Compound; System; Method; Remark; Result
Ti occupying a Ru site at the coincidence-site-lattice Σ7 (321)[-111] symmetric tilt boundary in CsCl-type RuAl; substituting for Ru 2.7 Å from the boundary plane, one solute atom per 1.00 nm²; DFT (r2SCAN); not checked against measurements; E_seg relative to a substitutional site in bulk RuAl (negative if bound) -0.32 eV
RuAl(110)/SiO2(0001) coincidence interface (α-quartz, O-terminated), Cl on Ru site; one solute atom per 1.26 nm², matched at 10:6 surface cells, rotated by 0°, SiO2 strained by 1.1% and -1%; RPBE; "not checked against measurements; an idealized interface, with no sites tried inside the SiO2; the partner has distorted; the host has moments that may be an artifact; the interface was relaxed in a higher electronic state; the solute relaxes over 1 Å off that site"; min E_seg vs. substitutional solute in bulk RuAl (E_seg < 0: segregation favored) -4.84 eV